Computed values

## TiTaCrIr (space group F-43m, No. 216)
r²SCAN results
heat of formation: -0.5 eV atom⁻¹